First-principles data

Within SevenNet-0 (machine-learned potential), Ti4Mn3Fe in I4/mmm is found to have a volume of 13 Å³ per atom.

CsRb2RhO4 in I-4m2 (uniaxially strained by -1% along [001]) was studied in hybrid DFT (HSE06), where its computed band gap equals 1.3 eV.

Sc3P2Bi in P63/mmc (uniaxially strained by -1.5% along [0001]) was studied in PET-OMat-S (machine-learned potential), where its energy relative to the unstrained cell equals 2.138 meV/atom and its uniaxial stress, positive in tension equals -2.077 GPa.

C51H33Cl3O4S4 in P1 (at 2 GPa) was studied in r²SCAN+D3(BJ)-ATM (remark: doubtful: the cell isn't fully relaxed), where its computed smallest direct gap equals 2.699 eV.